- scheelite-type zirconium germanate, Rh_Zr defect, site fraction 1/8: r2SCAN meta-GGA lattice parameter a 4.862 Å, lattice constant c 10.63 Å, ΔV/V (per-atom volumes) -0.095 %
- orthorhombic Bi1 Ga1 O3 in Pmc21: DFT (PBEsol) lowest Γ-point phonon frequency excluding acoustic modes (imaginary reported as negative) 44.20 cm^-1
- monoclinic americium(II) iodide (AmI2) in P21/c, Se_I defect (3-fold site), site fraction 1/16: DFT (PBEsol) lattice parameter a 7.196 Å, unit cell dimension b 8.011 Å, lattice constant c 7.651 Å, mean dopant-site bond length (CN = 3) 2.851 Å, ΔV/V (per-atom volumes) -1.675 %
- zinc-blende CdSe in F-43m, Sr substituting for Cd, 1 in 16: r2SCAN+D4 theoretical widest gap in the density of states around EF 1.183 eV, theoretical E_LUMO − E_HOMO 1.183 eV [experiment: undoped CdSe (sphalerite, F-43m): band gap = 1.7 eV (300 K, direct)]
- orthorhombic Pb3 S1 Se1 Te1 in Imm2, In_Pb defect (site 3 of 3), 6.67% In-doped: r2SCAN meta-GGA lattice parameter a 4.364 Å, unit cell dimension b 6.318 Å, lattice constant c 13.18 Å, mean dopant-site bond length (CN = 6) 3.108 Å, ΔV/V (per-atom volumes) -0.193 %
- TaMoAs2 in P-3m1, (10-10) surface, 5.7 Å film: HISS+SOC theoretical bandgap 0.00 eV
- tetragonal zinc silicate (Zn2SiO4) in I-42d, In_Zn defect, site fraction 1/12: DFT (PBEsol) substitutional energy 1.56 eV
- rhombohedral C1 Ca2 Ge1 Ni6 in R-3m, Ag_Ni defect, site fraction 1/24: HSE06 hybrid DFT substitutional energy 1.15 eV
- monoclinic Ir1 Nb4 Pd3 Si4 in Pm, Ta_Nb defect (site 3 of 4), site fraction 1/8: DFT (PBEsol) substitutional energy 0.21 eV
- orthorhombic magnesium tetraboride (MgB4) in Pnma, Fe_B defect (6-fold site), site fraction 1/32: r2SCAN meta-GGA theoretical E_LUMO − E_HOMO 0.000 eV
- tetragonal Al5 Co1 Y1 in P4/mmm, Al_Co^{0} defect, 28-atom cell, μi = μi(pure element): r2SCAN meta-GGA defect formation enthalpy ΔHf 2.42 eV
- monoclinic S1 Se3 Sn1 Ta1 in Pm: optPBE-vdW volume 26.0 Å3/atom
- tetragonal Ag1 As1 In2 Se2 in I-4m2, (100) facet, 8.5 Å thick film: WC E_vac − EF 4.69 eV
- monoclinic Pd3 Ta1 in P21/m: r2SCAN meta-GGA lattice parameter a 4.863 Å, unit cell dimension b 5.495 Å, lattice constant c 9.261 Å, volumetric mass density 13.66 g/cc, mean NN distance 2.733 Å, lattice parameter β (conventional cell) 100.6 deg
- cubic In2 N1 Y6 in Fm-3m: vdW-DF2 average DOS within approximately ±0.2 eV of the Fermi level 0.783 states/eV per atom
- tetragonal Au1 S2 Tl1 in P4/mbm: HSE06 hybrid DFT volume 25.8 Å3/atom
- orthorhombic magnesium silicon nitride in Pna21, Ni_Si defect, site fraction 1/8: r2SCAN meta-GGA (remark: doubtful) net μ_spin per cell 3.993 Bohr magnetons, maximum atom-resolved spin moment 1.864 Bohr magnetons
- Ag1 P2 S6 V1, Mg_P defect in a sheet, site fraction 1/4: r2SCAN+D3(BJ)-ATM (remark: not the ground state; doubtful) valence band maximum below the vacuum level 6.19 eV
- InGaNAs in Cm, neutral Ga-on-In antisite (next to 1 As and 3 N), 32-atom cell, from the pure elements: HSE06 hybrid DFT (remark: doubtful: it includes the strain energy of another functional's geometry) defect formation enthalpy ΔHf -0.02 eV
- cubic Hg1 Mg1 Tl1 Y1 in F-43m, (110) facet, 15.3 Å thick film: r2SCAN meta-GGA (remark: doubtful: it includes the strain energy of another functional's geometry) γ_surf 0.68 J/m^2
- CsCl-type PdAl, Sn_Pd defect, 12.5% Sn-doped: r2SCAN meta-GGA lattice parameter a 3.098 Å, mean dopant-site bond length (CN = 8) 2.788 Å, ΔV/V (per-atom volumes) 4.570 %
- monoclinic Ge1 Sc5 Te5 in C2/m, (100) facet, 12.1 Å thick film: DFT-LDA theoretical bandgap 0.00 eV
- tetragonal iron indium sulfide (FeIn2S4) in I-42m: DFT (PBEsol) enthalpy of formation -0.46 eV atom⁻¹
- ScHf2Zr4 in R-3m, (11-20) surface, 7.9 Å film: DFT (PBEsol) theoretical bandgap 0.00 eV